Simulation summary

- Ir on AlAs(110): r2SCAN with HSE06 band edges (remark: this method failed a lab check: a barrier's change between two contacts on one III–V crystal; this method failed a lab check: a barrier's change between two nitrides or other such compounds on Si or Ge) barrier height Φ_Bn 1.00 eV, barrier height Φ_Bp 0.991 eV
- tetragonal IrO2(100) deposited on tetragonal HfSiO4(101): r2SCAN+rVV10 with HSE06 band edges (remark: this method failed a lab check: a barrier's change between two metals on one substrate) barrier height Φ_Bn 4.28 eV, barrier height Φ_Bp 3.01 eV
- TaN(10-11) (P-62m) deposited on cubic ZnS(110): r2SCAN+rVV10 with HSE06 band edges (remark: this method failed a lab check: a barrier's change between two metals on one substrate) barrier height Φ_Bn 0.994 eV, barrier height Φ_Bp 2.41 eV
- NbSi2 contact to InP(110): r2SCAN with HSE06 band edges (remark: this method failed a lab check: a barrier's change between two contacts on one III–V crystal; this method failed a lab check: a barrier's change between two nitrides or other such compounds on Si or Ge) barrier height Φ_Bn 0.412 eV, barrier height Φ_Bp 0.924 eV
- P-6m2 WC(10-10) on Pm-3m BaSnO3(100): r2SCAN+rVV10 with HSE06 band edges (remark: this method failed a lab check: a barrier's change between two metals on one substrate) barrier height Φ_Bn -0.254 eV, barrier height Φ_Bp 2.84 eV
- rhombohedral PdCoO2(01-12) deposited on cubic ZnFe2O4(110): r2SCAN+rVV10 with HSE06 band edges (remark: this method failed a lab check: a barrier's change between two metals on one substrate) barrier height Φ_Bn 1.35 eV, barrier height Φ_Bp 1.54 eV
- hexagonal V2AlC(10-10) deposited on hexagonal AlN(10-10): r2SCAN+rVV10 with HSE06 band edges (remark: this method failed a lab check: a barrier's change between two metals on one substrate) barrier height Φ_Bn 2.71 eV, barrier height Φ_Bp 2.93 eV
- orthorhombic Ga(111) deposited on tetragonal ZrO2(100): r2SCAN+rVV10 with HSE06 band edges (remark: this method failed a lab check: a barrier's change between two metals on one substrate) barrier height Φ_Bn 1.43 eV, barrier height Φ_Bp 4.26 eV
- cubic YZn(100) deposited on cubic ZnS(100): r2SCAN+rVV10 with HSE06 band edges (remark: this method failed a lab check: a barrier's change between two metals on one substrate) barrier height Φ_Bn 1.52 eV, barrier height Φ_Bp 1.88 eV
- orthorhombic TiSi(210) deposited on hexagonal ZnO(10-10): r2SCAN+rVV10 with HSE06 band edges (remark: this method failed a lab check: a barrier's change between two metals on one substrate) barrier height Φ_Bn 0.0196 eV, barrier height Φ_Bp 2.50 eV
- V(110) in contact with HfO2(−111) (baddeleyite type): r2SCAN+rVV10 with HSE06 band edges barrier height Φ_Bn 1.66 eV
- orthorhombic Cu3Sn(100) deposited on trigonal GeO2(10-10): r2SCAN+rVV10 with HSE06 band edges (remark: this method failed a lab check: a barrier's change between two metals on one substrate) barrier height Φ_Bn 1.69 eV, barrier height Φ_Bp 3.74 eV
- single-layer PdSe2 contacted by Cd(10-10): r2SCAN+rVV10 with HSE06 band edges (remark: this method failed a lab check: a barrier's change between two contacts, against spectra) barrier height Φ_Bn 0.663 eV, barrier height Φ_Bp 1.58 eV
- trigonal Ag2F(10-10) deposited on tetragonal SnO2(101), coincidence cell 3: r2SCAN+rVV10 with HSE06 band edges (remark: this method failed a lab check: a barrier's change between two metals on one substrate) barrier height Φ_Bn 0.0745 eV, barrier height Φ_Bp 2.78 eV
- tetragonal MoO2(101) deposited on trigonal MgI2(0001): r2SCAN+rVV10 with HSE06 band edges (remark: this method failed a lab check: a barrier's change between two metals on one substrate) barrier height Φ_Bn 0.561 eV, barrier height Φ_Bp 3.58 eV
- tetragonal In(001) deposited on hexagonal AlN(11-20): r2SCAN+rVV10 with HSE06 band edges (remark: this method failed a lab check: a barrier's change between two metals on one substrate) barrier height Φ_Bn 2.43 eV, barrier height Φ_Bp 3.22 eV